With r2SCAN meta-GGA, we obtain for Am2CoBaS5 in I4/mcm, no. 140 a volume magnetization μ_0M of 0.52 T and a degree of spin polarisation at the Fermi energy of 100 %.
With r2SCAN+U, we obtain for FeYO4 in I4_1/amd, no. 141 a per-atom electron population of the occupied Y(4d) states of 1.1, a mean energy of the filled yttrium 4d states measured from the valence band edge of -3.75 eV, a per-atom electron population of the occupied Fe(3d) states of 5.7, a mean energy of the filled iron 3d states measured from the valence band edge of -5.64 eV, a per-atom electron population of the occupied O(2p) states of 4.8 and a mean energy of the filled oxygen 2p states measured from the valence band edge of -3.14 eV.